DFT results

| Crystal | Space group | System | Method | Remark | Result |
|---|---|---|---|---|---|
| AlN | P63mc | recoiling N atom, wurtzite structure, bonded to 4 Al, 192-atom cell at 0 K, kicked along [0.45 -1 0.55 0.56], 32° from pointing at a bonded neighbour, on a line that passes 1.0 Å from the Al atom 1.6 Å ahead, one trajectory after a recoil of 22.6 eV | r²SCAN molecular dynamics | - | PKA displacement at t = 26.71 fs 2.47 Å; PKA displacement at t = 38.42 fs 3.05 Å; PKA displacement at t = 58.34 fs 3.62 Å; PKA displacement at t = 87.94 fs 3.42 Å; PKA displacement at t = 132.23 fs 3.89 Å; PKA displacement at t = 195.26 fs 3.61 Å |
| free-standing (100) slab of polar orthorhombic (Pca21) HfO₂ with 6 cation layers | - | yttrium substituted for hafnium in the second cation layer, 2 Y and 1 oxygen vacancy per 51 Å² (1×2) cell, bare surfaces, polar axis along c | one-shot HSE06 on r²SCAN+rVV10 orbitals and geometries | not checked against measurements; the k-mesh can miss a band edge | E_vac − E_VBM at the surface closest to the dopants 7.92 eV; VBM depth below the far-side vacuum level 8.45 eV; EEA at the dopant-side face 2.84 eV; χ (surface far from the dopants) 3.37 eV; calculated band-gap energy (counting any surface states) 5.08 eV |
| an O vacancy holding two H in amorphous In-Ga oxide (In:Ga = 1:1) | - | mean over sites | r²SCAN + transition-state theory | a learned potential made the glass; not checked against measurements | log10 hop frequency per second over the lowest barrier taking two H bonded to metals to one H bonded to a metal plus a hydroxyl, charge 0, 100 °C -3.4; log10 hop frequency per second over the lowest barrier taking two H bonded to metals to one H bonded to a metal plus a hydroxyl, charge 0, 250 °C 1.3; log10 hop frequency per second over the lowest barrier taking two H bonded to metals to one H bonded to a metal plus a hydroxyl, charge 0, 400 °C 4.0 |
| amorphous Al₂O₃ (7.2 OH per nm²) with Mo(NtBu)2(NMe2)2 chemisorbed at a surface O-H site as O-Mo(NtBu)2(NMe2)* after loss of one dimethylamine molecule | - | H2 adsorbed, surface cell area 2.22 nm², p = 10 Pa | transition-state theory on r²SCAN+rVV10 | not checked against measurements; one patch of a glass that a learned potential made; the precursor's own reaction is doubtful; the slab has a lower form | base-10 logarithm of the equilibrium fractional coverage of the intact adsorbate at 250 °C, without reactions -7.9 |
| amorphous indium gallium zinc oxide with an atomic ratio of In:Ga:Zn = 3:1:2 | - | O atom (bonded to 1 In, 1 Ga and 1 Zn; 3.29 Å from the defect) at an O vacancy holding two H (charge +2; as one H on metal and a hydroxyl; the missing O was bonded to 4 In; nearest metals In at 2.0 Å, In at 2.2 Å, In at 2.3 Å, In at 2.5 Å and Ga at 3.5 Å) | r2SCAN | such values missed their lab check; a learned potential made the glass; includes a lasting rearrangement of the glass | ¹⁷O quadrupole coupling C_Q (eQV_zz/h) 5.00 MHz; electric-field-gradient (EFG) asymmetry η 0.48 |
| an extra H atom in amorphous Pd78Cu6Si16 | - | mean over cells | r²SCAN on a learned potential's geometries | a learned potential made the glass; too high, as those sites weren't relaxed in DFT | median energy of its other sites above the most stable 0.29 eV |
| reaction Al(CH₃)₃* + IrF₆* → Al(CH₃)₃F* + IrF₅* on the Al/Ir-terminated IrAl(110) surface | - | - | optB88-vdW//rev-vdW-DF2 | this method puts whole depositions too far uphill; a bond is so stretched that an adsorbate may be little more than its pieces; the surface itself rearranges | reaction energy relative to isolated adsorbed species, without coadsorbate interactions -2.69 eV |
| gas-phase ion-pair formation e⁻ + Ta(NEtMe)2 → Ta(NEtMe)⁻ + NEtMe⁺ (rearranged) + e⁻ | - | - | r²SCAN-D4//ωB97X-D3(BJ) | not checked against measurements | reaction threshold energy from thermochemistry at 0 K 9.00 eV |
| peroxide defect formed by hole self-trapping (charge state +2) in amorphous In-Ga-Zn-O (In:Ga:Zn = 1:3:6) | - | on atoms within a few Å of an O site at the top of the valence band, originally bonded to Zn at 1.93 Å, Zn at 2.02 Å, Zn at 2.03 Å, Zn at 2.13 Å, Fermi level at the conduction band minimum, against the perfect film | r2SCAN | a learned potential made the glass; not checked against measurements, and a related check on crystals missed; one site in one model; the holes would rather be in the valence band | E^f (q = +2) 2.97 eV |
| RuAl | Pm-3m | (100) surface, outer planes as cut: Ru/Al/Ru/Al at depths of 0.0/1.5/3.0/4.5 Å | rev-vdW-DF2 | not checked against measurements | work function Φ 4.60 eV |
| Ni(111) with adsorbed CH₃N(CH₃)CH₂CN(CH₃)CH₃ | - | - | rev-vdW-DF2 | this method missed its lab check | energy of formation from CH₄(g), NH₃(g) and H₂(g) 4.78 eV |
| aqueous conversion of [Ru(C2H7NO)(H2O)4]³⁺ (octahedral, doublet, ligand bound by 1 alcohol OH and 1 amine N, protonated at coordinated alcohol O) to [Ru(C2H7NO)(H2O)5]³⁺ (octahedral, doublet, ligand bound by 1 amine N, protonated at alcohol O) | - | balanced by liquid water; ligand, in any protonation state: ethanolamine | ωB97M-V/SMD//B3LYP-D4 with no outer waters | not checked against measurements | standard ΔG at 25 °C 14.5 kJ/mol |
| gas-phase reaction SiHBr3 → SiBr3 + H | - | - | r²SCAN-D4//PBE0-D3(BJ) | - | DH_298 (bond dissociation enthalpy) 347.3 kJ/mol |
| amorphous Si3N4 with 4.3 NH2 and 4.3 NH per nm² | - | reaction N-H* + HfCp(NMe2)3 → N-Hf(C5H5)(NMe2)2* + HNMe2 (HfCp(NMe2)3 = (cyclopentadienyl)tris(dimethylamido)hafnium) at a full inhibitor layer of benzotriazole (bound by benzotriazole + NH2* → C6H4N3* + NH3; 3.4 per nm²), 1.16 nm² cell, gas at 10 Pa | transition-state theory on ωB97M-V//r²SCAN+rVV10 | not checked against measurements; from a constrained structure, not a true saddle; its edge-sharing tetrahedra may be unusually reactive; one patch of a glass that a learned potential made; the final products' energy is unknown; the slab has a lower form; with estimated vibrations | log10 of the net rate per site in s⁻¹ at 150 °C, ignoring competing reactions -57.3; log10 of the net rate per site in s⁻¹ at 250 °C, ignoring competing reactions -47.2; log10 of the net rate per site in s⁻¹ at 350 °C, ignoring competing reactions -40.3 |
| hydroxylated m-ZrO₂(-111) with 4.5 bridging OH/nm² | - | band of the bend of OH bonded to two Zr (the 4th highest in wavenumber of 4 such; one mode per cell) at the reacting site after the step O-H* + MoO2Cl2 → O-MoO2Cl* + HCl, 1.3 nm² per periodic cell | PBEsol | not checked against measurements; the product may have lower forms; rough, from few k-points | infrared intensity per cell, sum of the two in-plane polarizations 63 km/mol |
| He–Lu pair (neutral atoms, isolated) | - | ΔE = E_pair − ΣE_atom, lowest electronic state identified | scalar-relativistic r²SCAN | not checked against measurements | interatomic potential energy U(r) at r = 1.4 Å 4.476 eV; interatomic potential energy U(r) at r = 1.5 Å 3.004 eV; interatomic potential energy U(r) at r = 1.6 Å 2.046 eV; interatomic potential energy U(r) at r = 1.8 Å 1.028 eV; interatomic potential energy U(r) at r = 2 Å 0.596 eV; interatomic potential energy U(r) at r = 2.2 Å 0.392 eV |
| metathesis reaction MoO₂Cl₂ + AlH₃ → MoH(O)₂Cl + AlH₂Cl in the gas phase | - | - | PBE0-D3(BJ)//ωB97X-D3(BJ) | not checked against measurements | enthalpy of reaction at 298 K -32.1 kJ/mol |
| non-crystalline SiO₂ with 4.1 surface OH groups per square nanometer | - | HfCl4 adsorbed on a full inhibitor layer of butylphosphonic acid (bound by BuPO3H2 + OH* → PC4H10O3* + H2O; 3.4 per nm²), in-plane cell area 1.45 nm² | r²SCAN+rVV10 | one patch of a glass that a learned potential made; the slab has a lower form | smallest separation between an Cl atom of the molecule and an H atom of an inhibitor 2.11 Å; smallest separation between an Hf atom of the molecule and an O atom of an inhibitor 2.06 Å; height of the precursor Hf atom above the topmost heavy atom of the undisturbed layer -3.4 Å; net Bader charge on the adsorbed molecule -0.12 e |
| H₂Se on the bare (010) surface of orthorhombic NiSi (Pnma, b the shortest lattice parameter) | - | molecularly adsorbed at 0.89 per nm² | r²SCAN+rVV10 | the thin slab distorts; the surface is metastable, as it has a lower form; at best metastable, as a reacted form is lower in r2SCAN+rVV10 | deformation energy of the surface 0.11 eV; deformation energy of the adsorbate 0.01 eV; interaction energy of the deformed adsorbate and surface -0.98 eV; nonlocal dispersion contribution to the adsorption energy -0.21 eV; change in vibrational zero-point energy (ZPE) due to adsorption 0.06 eV; top harmonic vibrational wavenumber of the adsorbate 2295 cm-1 |
| wurtzite-phase AlN(0001) layer between two copper (111) contacts held at the same potential | - | 8 cation planes in the film, lattice mismatch taken up by straining the fcc copper, sharp-interface monodomain model | PBEsol with a finer k-mesh on r²SCAN+rVV10 geometries | the same calculation in r2SCAN+rVV10 missed its lab check; includes any change in the interface's bonding | Φn(P away from electrode) − Φn(P toward electrode) 0.40 eV |
| amorphous indium gallium zinc oxide with an atomic ratio of In:Ga:Zn = 4:2:3 | - | O atom (bonded to 3 In and 1 Ga; 2.78 Å from the defect) at an O vacancy holding two H (charge +2; as one H on metal and a hydroxyl; the missing O was bonded to 3 In and 1 Zn; nearest metals In at 2.0 Å, Zn at 2.1 Å, In at 2.3 Å, In at 2.7 Å and Ga at 3.1 Å) | LAK on r²SCAN geometries | such values missed their lab check; a learned potential made the glass | ¹⁷O quadrupole coupling C_Q (eQV_zz/h) 2.13 MHz |
| Hf1 O4 Zr1 | #7 | C on the O site (CO), polar orthorhombic phase, alternating Hf/Zr (001) layers, charge state -2, O site coordinated by 2 Hf (2.12–2.24 Å) and 2 Zr (2.15–2.26 Å) | r2SCAN | such values missed their lab check, which had only other elements; the frozen core may make Hf's shifts 10 to 20% too large | Hf 4f binding energy shift from the defect-free crystal in the initial-state approximation, for one atom 2.1 Å from the defect centre (lower value of 2 site types at this distance) -0.94 eV; initial-state ΔEB(Hf 4f) w.r.t. perfect crystal (one atom at r = 2.1 Å from defect center, higher-valued of 2 site types at this r) -0.82 eV |
| amorphous Ga-Zn oxide (Ga:Zn = 1:5) | - | O atom (bonded to 1 Ga and 2 Zn; 3.71 Å from the defect) at an O vacancy holding two H (charge +2; as one H on metal and a hydroxyl; the missing O was bonded to 4 Zn; nearest metals Zn at 2.1 Å, Zn at 2.2 Å, Zn at 2.3 Å, Zn at 2.8 Å and Zn at 3.7 Å) | r2SCAN | such values missed their lab check; a learned potential made the glass | ¹⁷O quadrupole coupling C_Q (eQV_zz/h) 6.09 MHz; electric-field-gradient (EFG) asymmetry η 0.63 |
| metathesis reaction HfCl₄ + SiH₂Cl₂ → HfHCl₃ + SiHCl₃ in the gas phase | - | - | transition-state theory with Eckart tunneling on CCSD(T)//ωB97X-D3(BJ) | not checked against measurements; a lower saddle may exist; its basis overbinds saddles with such heavy atoms, so the barrier is probably too low | log10 k_HPL at 100 °C (k in cm³/molecule/s) -31.3; log10 k_HPL at 200 °C (k in cm³/molecule/s) -27.9; log10 k_HPL at 300 °C (k in cm³/molecule/s) -25.6; log10 k_HPL at 400 °C (k in cm³/molecule/s) -24.0 |
| antiparallel (AP) bilayer HfSe₂ at 50% of the sliding displacement from AbC/AcB to AbC/BaC | - | sites labeled bottom to top, uppercase for anions, external vertical electric field D/ε0, upward taken as positive, frozen geometry | rev-vdW-DF2 | not checked against measurements | relative energy ΔE at 2 V/nm (reference: AbC AcB stacking) 14.07 meV per unit cell |
| the gas-phase dissociative ionization e⁻ + Sn(NHMe)(NEtMe) → Sn(NEtMe)⁺ + NHMe + 2 e⁻ | - | - | PBE0-D3(BJ)//ωB97X-D3(BJ) | not checked against measurements | reaction threshold energy from thermochemistry at 0 K 8.89 eV |
| polar orthorhombic (Pca21) ZrO₂ with Gd on 3.12% of the cation sites and Nb on 3.12% of the cation sites | - | σ = 0, single SQS configuration, Zr₃₀GdNbO₆₄ | HSE06 | not checked against measurements | bulk modulus K (VRH) 200 GPa; GH 105 GPa |
| SiHCl* → SiCl* + H* on Ir(111) | - | - | rev-vdW-DF2 | the saddle is mainly another motion than the bond's breaking | r(Si···H) of the scissile bond in the transition structure 1.52 Å; imaginary frequency of the transition state (magnitude, rigid slab) 68 cm-1; net Bader charge on the adsorbate in the activated complex 0.79 e; ZPE correction to the forward barrier -0.02 eV |
| gas-phase dissociation TeH(vinyl)⁺ → Te(vinyl) + H⁺ | - | - | ωB97M-V//ωB97X-D3(BJ) | not checked against measurements | fragmentation energy at 0 K 7.91 eV |
| 2L MoS₂ (parallel, AbA/AbA) | - | εxx = εyy = +4%, atomic planes listed from the bottom, A/B/C for anions and a/b/c for cations | LDA | not checked against measurements | energy relative to AbA BcB stacking 83.43 meV per unit cell; d_int (distance between the layers' facing atomic planes) 3.641 Å |
| gaseous SeCl(OEt) | - | name: chloro(ethoxo)selenium | ωB97M-V//ωB97X-D3(BJ) | - | Se 4p character of the orbital vacated on vertical ionization 76 %; Cl 3p character of the orbital vacated on vertical ionization 16 %; O 2p character of the orbital vacated on vertical ionization 6 %; r_rms of the orbital vacated on vertical ionisation 1.6 Å |
| Gd in place of Hf at the 180° domain wall on (100) in polar orthorhombic (Pca21) HfO2 | - | with the tetragonal pattern kept and the polar layers in register, charge -1, defect at (0.5, 0, 0.5) of the non-polar parent's cell, one defect per 51 Å² of wall | r²SCAN+rVV10 | not checked against measurements; the fixed cell favours places midway through a step; uncorrected for its images' field, which can attract the wall | E_bind (defect–wall, positive when attractive) 0.041 eV |